We ran r2SCAN meta-GGA on Sr₇CaTi₈O₂₄ in #221 and found that its electron density of states mass is 2.3 m_e, its effective density of conduction states at 300 K is 8.8e+19 per cm³, its distance to the next conduction band is 0.00 eV, its hole mass is 1.9 m_e, its hole density of states mass is 5.2 m_e and its effective density of valence states at 300 K is 3e+20 per cm³.
We ran r2SCAN meta-GGA on Tb-AV-22 (K₃TbSi₃O₈(OH)₂) and found that its electron density of states mass is 0.49 m_e, its effective density of conduction states at 300 K is 8.5e+18 per cm³, its distance to the next conduction band is 0.78 eV, its hole mass is 12 m_e, its hole density of states mass is 15 m_e and its effective density of valence states at 300 K is 1.5e+21 per cm³.
When Na₃SbSe₃ in #198 is calculated with r2SCAN+rVV10, the electron density of states mass is 7.9 m_e, the effective density of conduction states at 300 K is 5.6e+20 per cm³, the distance to the next conduction band is 0.00 eV, the hole mass is 4.5 m_e, the hole density of states mass is 12 m_e and the effective density of valence states at 300 K is 1.1e+21 per cm³.
We ran r2SCAN+U on RbU(PO₄)₂ in #164 and found that its electron density of states mass is 7.2 m_e, its effective density of conduction states at 300 K is 4.8e+20 per cm³, its distance to the next conduction band of its spin is 0.07 eV, its distance to the conduction bottom of the other spin is 0.24 eV, its hole density of states mass is 26 m_e and its effective density of valence states at 300 K is 3.4e+21 per cm³.
When SrHg4F10 in I4/m is calculated with r2SCAN meta-GGA, the electron density of states mass is 0.40 m_e, the effective density of conduction states at 300 K is 6.3e+18 per cm³, the distance to the next conduction band is 3.22 eV, the hole mass is 14 m_e, the hole density of states mass is 22 m_e and the effective density of valence states at 300 K is 2.5e+21 per cm³.
We ran r2SCAN meta-GGA on MgMnS₂ in #160 and found that its electron density of states mass is 1.4 m_e, its effective density of conduction states at 300 K is 4.1e+19 per cm³, its distance to the next conduction band of its spin is 0.36 eV, its hole mass is 1.8 m_e, its hole density of states mass is 2.9 m_e and its effective density of valence states at 300 K is 1.3e+20 per cm³.
We ran r2SCAN meta-GGA on KErP4O12 in P21 and found that its electron density of states mass is 0.53 m_e, its effective density of conduction states at 300 K is 9.6e+18 per cm³, its distance to the next conduction band is 0.87 eV, its hole mass is 5.3 m_e, its hole density of states mass is 7.3 m_e and its effective density of valence states at 300 K is 5e+20 per cm³.
When KNa₂Ag₃Cl₆ in #12 is calculated with r2SCAN+rVV10, the electron density of states mass is 0.38 m_e, the effective density of conduction states at 300 K is 5.8e+18 per cm³, the distance to the next conduction band is 1.66 eV, the hole mass is 2.4 m_e, the hole density of states mass is 3.4 m_e and the effective density of valence states at 300 K is 1.6e+20 per cm³.
We ran r2SCAN meta-GGA on Ba₂PtO₄ in #142 and found that its electron density of states mass is 4.0 m_e, its effective density of conduction states at 300 K is 2e+20 per cm³, its distance to the next conduction band is 0.00 eV, its hole mass is 1.8 m_e, its hole density of states mass is 3.1 m_e and its effective density of valence states at 300 K is 1.4e+20 per cm³.
When LiEuP₄O₁₂ in #15 is calculated with r2SCAN meta-GGA, the electron density of states mass is 24 m_e, the effective density of conduction states at 300 K is 3e+21 per cm³, the distance to the next conduction band of its spin is 0.00 eV, the distance to the conduction bottom of the other spin is 3.77 eV, the hole mass is 33 m_e and the hole density of states mass is 11 m_e.
When CaZrV2O8 in I-4m2 is calculated with r2SCAN meta-GGA, the electron density of states mass is 0.99 m_e, the effective density of conduction states at 300 K is 2.5e+19 per cm³, the distance to the next conduction band is 0.80 eV, the hole mass is 4.5 m_e, the hole density of states mass is 6.7 m_e and the effective density of valence states at 300 K is 4.4e+20 per cm³.
We ran r2SCAN+rVV10 on Suzuki-phase Na₆MgBr₈ and found that its electron density of states mass is 0.33 m_e, its effective density of conduction states at 300 K is 4.9e+18 per cm³, its distance to the next conduction band is 1.22 eV, its hole mass is 3.0 m_e, its hole density of states mass is 9.0 m_e and its effective density of valence states at 300 K is 6.7e+20 per cm³.
When C₁₀H₈N₄S in #154 is calculated with r2SCAN+rVV10, the electron density of states mass is 14 m_e, the effective density of conduction states at 300 K is 1.3e+21 per cm³, the distance to the next conduction band is 0.00 eV, the hole mass is 23 m_e, the hole density of states mass is 12 m_e and the effective density of valence states at 300 K is 1e+21 per cm³.
We ran r2SCAN meta-GGA on Mg₂RhO₂(BO₃) in #55 and found that its electron density of states mass is 2.5 m_e, its effective density of conduction states at 300 K is 9.8e+19 per cm³, its distance to the next conduction band is 0.07 eV, its hole mass is 4.3 m_e, its hole density of states mass is 6.3 m_e and its effective density of valence states at 300 K is 3.9e+20 per cm³.
We ran r2SCAN+U+rVV10 on C₄H₁₂N₂O₆V₂ in #14 and found that its electron density of states mass is 9.5 m_e, its effective density of conduction states at 300 K is 7.4e+20 per cm³, its distance to the next conduction band is 0.00 eV, its hole mass is 17 m_e, its hole density of states mass is 14 m_e and its effective density of valence states at 300 K is 1.3e+21 per cm³.
We ran r2SCAN+rVV10 on K₂SnSe₃ in #2 and found that its electron density of states mass is 0.44 m_e, its effective density of conduction states at 300 K is 7.4e+18 per cm³, its distance to the next conduction band is 0.39 eV, its hole mass is 1.9 m_e, its hole density of states mass is 4.2 m_e and its effective density of valence states at 300 K is 2.1e+20 per cm³.
We ran r2SCAN+rVV10 on C12H9Br2IN2Zn in P-1 and found that its electron density of states mass is 4.6 m_e, its effective density of conduction states at 300 K is 2.5e+20 per cm³, its distance to the next conduction band is 0.05 eV, its hole mass is 7.8 m_e, its hole density of states mass is 7.2 m_e and its effective density of valence states at 300 K is 4.8e+20 per cm³.
When K₃LiNp₂Se₆ in #12 is calculated with r2SCAN+rVV10, the electron density of states mass is 19 m_e, the effective density of conduction states at 300 K is 2.1e+21 per cm³, the distance to the next conduction band of its spin is 0.06 eV, the hole mass is 26 m_e, the hole density of states mass is 12 m_e and the effective density of valence states at 300 K is 1e+21 per cm³.
When InBO3 in Pnma is calculated with r2SCAN meta-GGA, the electron density of states mass is 0.44 m_e, the effective density of conduction states at 300 K is 7.4e+18 per cm³, the distance to the next conduction band is 2.36 eV, the hole mass is 5.3 m_e, the hole density of states mass is 9.9 m_e and the effective density of valence states at 300 K is 7.8e+20 per cm³.
When Cs₂CeI₆ in #225 is calculated with r2SCAN+rVV10, the electron density of states mass is 32 m_e, the effective density of conduction states at 300 K is 4.6e+21 per cm³, the distance to the next conduction band is 0.17 eV, the hole mass is 1.1 m_e, the hole density of states mass is 4.6 m_e and the effective density of valence states at 300 K is 2.5e+20 per cm³.
When CsNaMoO₄·2H₂O in #19 is calculated with r2SCAN meta-GGA, the electron density of states mass is 9.0 m_e, the effective density of conduction states at 300 K is 6.7e+20 per cm³, the distance to the next conduction band is 0.00 eV, the hole mass is 21 m_e, the hole density of states mass is 16 m_e and the effective density of valence states at 300 K is 1.5e+21 per cm³.
When CaMgAsI in #166 is calculated with r2SCAN+rVV10, the electron density of states mass is 1.6 m_e, the effective density of conduction states at 300 K is 5e+19 per cm³, the distance to the next conduction band is 0.47 eV, the hole mass is 1.2 m_e, the hole density of states mass is 2.4 m_e and the effective density of valence states at 300 K is 9.5e+19 per cm³.
We ran r2SCAN meta-GGA on LaMg₂NbN₄ in #31 and found that its electron density of states mass is 0.74 m_e, its effective density of conduction states at 300 K is 1.6e+19 per cm³, its distance to the next conduction band is 0.24 eV, its hole mass is 2.0 m_e, its hole density of states mass is 3.5 m_e and its effective density of valence states at 300 K is 1.6e+20 per cm³.
We ran r2SCAN+U on NaMnVO₄ in #63 and found that its electron density of states mass is 11 m_e, its effective density of conduction states at 300 K is 9.6e+20 per cm³, its distance to the next conduction band of its spin is 0.00 eV, its hole mass is 26 m_e, its hole density of states mass is 32 m_e and its effective density of valence states at 300 K is 4.6e+21 per cm³.